DFT results

Task: estimate the PBEsol result for cubic RhAgCu$_2$ intermetallic (space group Fm$\bar{3}$m).
Answer: modulus of rigidity (Hill average) 45.86 GPa, E$_{VRH}$ 126.7 GPa and polycrystalline Poisson's ratio ν (Hill average) 0.381

Task: estimate the r2SCAN result for monoclinic PdNb$_2$S$_4$Se$_2$ (space group C2/m) (uniaxial strain ∥ [010]: -1%).
Answer: computed bandgap energy 0.00 eV

Q: What does PBEsol give for Sc2Hf2O7 (space group C2/m)?
A: The hole conductivity effective mass (directional harmonic mean) is 1.875 m_0.

Task: estimate the BEEF-vdW result for orthorhombic Rb$_2$BeO$_2$ (rubidium beryllium oxide) (space group Ibam).
Answer: modulus of rigidity (Hill average) 10.11 GPa, E$_{VRH}$ 26.58 GPa, polycrystalline Poisson's ratio ν (Hill average) 0.315, speed of sound (longitudinal, polycrystalline) 3.131 km/s and transverse wave speed c$_T$ in a polycrystalline solid 1.628 km/s

Task: estimate the optB88-vdW result for rhombohedral GaGeSb$_2$ (space group R$\bar{3}$m).
Answer: ΔH$_f$ 0.09 eV per atom

Task: estimate the PET-OMat-S (machine-learned potential) result for TiIr7 (space group Fm-3m) (-2% biaxial strain in the (001) plane) (remark: without LO-TO splitting).
Answer: highest Γ-point phonon frequency 223 1/cm

Q: What does HSE06 give for orthorhombic ordered Sn$_{0.25}$Ge$_{0.25}$Si$_{0.5}$O$_2$ (space group Cmm2)?
A: The transverse wave speed c$_T$ in a polycrystalline solid is 5.316 km/s and the elastic Debye temperature θ$_D$ is 840.5 K.

Task: estimate the PBEsol result for monoclinic Ag$_2$Te$_2$Se (space group C2/m) (+2.4% shear, axes [100] and [010]) (remark: without LO-TO splitting).
Answer: highest Γ-point phonon frequency 168 1/cm

Q: What does HISS give for Ca3Mg2Cu2As4 (space group P-3m1) (on the lattice of Sr3Mg2Cu2As4)?
A: The computed minimum vertical band gap is 1.291 eV.

Q: What does HSE06 give for orthorhombic ordered CdS$_{0.25}$Se$_{0.75}$ (space group Pmn2$_1$) (pressure: 1.5 GPa)?
A: The V/N is 27.3 Å³ per atom.

Q: What does MACE-MPA-0 (machine-learned potential) give for monoclinic Y$_2$CuAgSe$_4$ (yttrium copper silver selenide) (space group Cm)?
A: The transverse wave speed c$_T$ in a polycrystalline solid is 1.882 km/s and the elastic Debye temperature θ$_D$ is 213.1 K.

Task: estimate the HSE06 result for orthorhombic BiCuO$_4$ (bismuth copper oxide) (space group Cmmm) (-0.5% equibiaxial strain in (001)).
Answer: computed bandgap energy 0.00 eV

Q: What does DSH give for SnTiO3 (space group P21/m) (-2.4% biaxial strain in the (010) plane)?
A: The computed minimum vertical band gap is 3.497 eV.

Task: estimate the HSE06 result for Cs3TlF4 (space group R3m) (+2% biaxial strain in the (0001) plane, other dimensions held).
Answer: average nearest-neighbor distance 2.739 Å, minimum distance from Tl to its nearest neighbors 2.432 Å and maximum first-shell Tl–neighbour separation r$_{max}$ 2.432 Å

Task: estimate the MACE-MPA-0 (machine-learned potential) result for Nb2Os3Sn2 (space group R3m).
Answer: lowest optical-branch frequency at the BZ center (negative for an imaginary mode) 81.16 1/cm

Task: estimate the r2SCAN result for monoclinic Sr$_2$ZnO$_2$Br$_2$ (space group C2/m).
Answer: V/N 22.0 Å³ per atom

Q: What does optB88-vdW give for orthorhombic KLi$_2$Bi intermetallic (space group Pmmn)?
A: The ΔH$_f$ is -0.53 eV per atom.

Task: estimate the HSE06 result for tetragonal Rh$_2$CuAl intermetallic (space group P4mm).
Answer: ΔH$_f$ -0.41 eV per atom

Q: What does HSE06 give for SrZn4Pd (space group P-6m2)?
A: The density of states within about 0.4 eV of the Fermi energy is 0.413 states/eV per atom, the maximum phonon frequency at Γ (simulation cell) is 191.0 1/cm and the ΔH$_{mix}$ relative to SrZn$_5$ (P6/mmm) and SrPd$_5$ (P6/mmm) is -148.4 meV per atom.

Q: What does r2SCAN-L give for CrB-type VB?
A: The ΔH$_f$ is -0.85 eV per atom.
In experiments on it, the formation enthalpy is -138.49 kJ/mol, or -0.71768 eV/atom (298 K).

Q: What does LDA give for orthorhombic ordered Mg$_{0.5}$Cd$_{0.5}$Se$_{0.5}$Te$_{0.5}$ (space group I2$_1$2$_1$2$_1$)?
A: The V/N is 29.2 Å³ per atom.

Task: estimate the optB88-vdW result for rhombohedral ScNaSSe (space group R3m).
Answer: computed minimum vertical band gap 2.051 eV

Task: estimate the r2SCAN result for rhombohedral ordered In$_{0.25}$Ga$_{0.75}$P$_{0.75}$Sb$_{0.25}$ (space group R3m) ((0001) plane strained biaxially by +1%, remaining dimensions unchanged).
Answer: average nearest-neighbor distance 2.437 Å, minimum distance from Sb to its nearest neighbors 2.572 Å and maximum first-shell Sb–neighbour separation r$_{max}$ 2.654 Å

Task: estimate the BEEF-vdW result for rhombohedral RbNa$_2$P (rubidium sodium phosphide) (space group R$\bar{3}$m).
Answer: V/N 31.4 Å³ per atom